- HfZrC2 in P4/mmm: r2SCAN (remark: 100% if the elements aren't told apart) share of the equilibrium shape on its main form of face 67 %
- monoclinic Cu3Cd2Al3Te6Se2 in P2: r2SCAN bulk modulus 54 GPa
- fluorite ThO2: r2SCAN formation energy -4.19 eV per atom; vs experiment: formation enthalpy -1226 kJ/mol (fluorite)
- monoclinic cesium zinc selenide (Cs4ZnSe4) in P21/m: r2SCAN+rVV10 density 4.26 g/cm³, energy above competing phases 78 meV/atom, cohesive energy 2.88 eV/atom
- rhombohedral lutetium zinc gold oxide (LuZn3AuO5) in R3m: r2SCAN volume 13.2 Å³ per atom
- cubic cesium copper telluride (CsCuTe) in P213: r2SCAN+rVV10 volume 32.0 Å³ per atom
- NaSc7Hf2N10 in R3m: LDA formation energy -2.09 eV per atom
- tetragonal W-Zn-Ga compound WZn2Ga in P4/mmm: r2SCAN (remark: the magnetic order is undecided) magnetic moment 0.00 μB per atom